KMg₄Bi₃ in R3̄m; r2SCAN+D3(BJ); hole effective mass (harmonic mean over directions) 0.167 m_0